First-principles data

| Formula | Symmetry | System | Theory | Surface energy of the lowest termination of (31−1) [J/m²] | Work function of the lowest termination of (31−1) [eV] |
|---|---|---|---|---|---|
| intermetallic Pd₆CdZn₃ | #11 | face: (3 1 -1) | DFT (r2SCAN) | 1.28 | 4.53 |